Compound & System & Theory & Remark & net per-cycle Ru growth at 100 °C [atoms/nm²] & net per-cycle Ru growth at 300 °C [atoms/nm²] \\
\hline
AB-type thermal ALD of Ru on Ru(0001) (A = Ru(CO)$_{5}$, B = 1,3-cyclohexadiene) & doses: 10 Pa for 2 s then 100 Pa for 10 s, with 5 s purges, chd: 1,3-cyclohexadiene & a mean-field microkinetic model on rev-vdW-DF2 (worse than guessing on published processes) & this model missed its lab check; the model has no sink for the precursor's carbon, so any that stays limits growth; by-products leave only because the model's crowding weakens their binding; unlimited, CVD-like growth from an endless supply of gas, with solid C favoured; not yet steady & 0.48 & 8.8 \\